First-principles data

Crystal & Functional & Result \\
\hline
orthorhombic VB(010)/cubic CaF$_2$(110) interface, coincidence cell 2 & r2SCAN+rVV10 & shortest distance across 2.00 Å; interface dipole 2.36 eV \\
tetragonal TiAl(101)/tetragonal CaZnF$_4$(112) interface & r2SCAN+rVV10 & shortest distance across 1.97 Å; interface dipole 0.494 eV \\
hexagonal CrSb(0001)/orthorhombic BaCu$_2$Se$_2$(101) interface, coincidence cell 2 & r2SCAN+rVV10 & shortest distance across 2.51 Å; interface dipole -0.568 eV \\
trigonal ZrTe$_2$(0001)/orthorhombic AlInN$_2$(100) [wurtzite (11-20)] interface, coincidence cell 3 & r2SCAN+rVV10 & shortest distance across 3.04 Å; interface dipole 0.0411 eV \\
Pnma Ir3Si4(100) on P42/nmc ZrO2(001) & r2SCAN+rVV10 & shortest distance across 1.68 Å; interface dipole 0.776 eV \\
tetragonal Pd$_4$Se(100)/orthorhombic InGaN$_2$(010) [wurtzite (10-10)] interface, coincidence cell 2 & r2SCAN+rVV10 & shortest distance across 2.04 Å; interface dipole -0.0239 eV \\
tetragonal TaP(101)/tetragonal Pb$_2$ZrTiO$_6$(100) [perovskite (110)] interface & r2SCAN+rVV10 & shortest distance across 1.63 Å; interface dipole 1.45 eV \\
cubic ZrB$_{12}$(110)/cubic Gd$_2$Sn$_2$O$_7$(110) interface & r2SCAN+rVV10 & shortest distance across 1.36 Å; interface dipole 0.237 eV \\
hexagonal SrIn$_2$P$_2$(0001)/SiO$_2$(001) (P4$_1$2$_1$2) interface & r2SCAN+rVV10 & shortest distance across 2.05 Å; interface dipole -2.86 eV \\
P63/mmc Re(10-10) on P-3m1 Sm2O2S(01-11) & r2SCAN+rVV10 & shortest distance across 2.03 Å; interface dipole 1.75 eV \\
cubic PrHg(100)/orthorhombic Ba$_2$PdF$_6$(100) interface & r2SCAN+rVV10 & shortest distance across 2.30 Å; interface dipole -1.02 eV \\
orthorhombic Ni$_2$Si(001)/monoclinic Ga$_4$GeO$_8$(001) interface & r2SCAN+rVV10 & shortest distance across 1.72 Å; interface dipole -1.17 eV \\
tetragonal CuInS$_2$(101)/cubic Si(111) interface, coincidence cell 3 & r2SCAN+rVV10 & shortest distance across 2.19 Å \\
tetragonal In(101)/rhombohedral CuAlO$_2$(01$\bar{1}$2) interface & r2SCAN+rVV10 & shortest distance across 2.57 Å; interface dipole 0.366 eV \\
Pm-3n Mo3Ga(100) on Cmc21 Rb2S3(010) & r2SCAN+rVV10 & shortest distance across 2.28 Å; interface dipole 0.767 eV \\
P4/nmm SnO(001) on P-43m Cu3TaS4(100) & r2SCAN+rVV10 & shortest distance across 2.57 Å \\
tetragonal TiAlN$_2$(001) [rock salt (100)]/tetragonal AgAlSe$_2$(103) interface & r2SCAN+rVV10 & shortest distance across 2.45 Å; interface dipole -3.27 eV \\
tetragonal Hf$_2$Ge(101)/orthorhombic AgCuS(100) interface & r2SCAN+rVV10 & shortest distance across 2.46 Å; interface dipole -1.02 eV \\
cubic Pt(100)/cubic YNiSb(100) interface & r2SCAN+rVV10 & shortest distance across 2.46 Å; interface dipole 2.18 eV \\
hexagonal Zr(10$\bar{1}$0)/monoclinic GeS$_2$(001) interface, coincidence cell 2 & r2SCAN+rVV10 & shortest distance across 2.51 Å; interface dipole -0.902 eV \\
Pmmn CuTe(001) on Pnma MoO3(100) & r2SCAN+rVV10 & shortest distance across 3.04 Å; interface dipole -2.13 eV \\
Fm-3m Cu(100) on Fm-3m SrO(100) & r2SCAN+rVV10 & shortest distance across 2.25 Å; interface dipole 2.95 eV \\
P-6m2 NbN(10-10) on P63/mmc LiNbO2(0001) & r2SCAN+rVV10 & shortest distance across 1.99 Å; interface dipole 3.82 eV \\
tetragonal Gd$_2$BiO$_2$(001)/cubic LiF(100) interface & r2SCAN+rVV10 & shortest distance across 3.39 Å; interface dipole 0.233 eV \\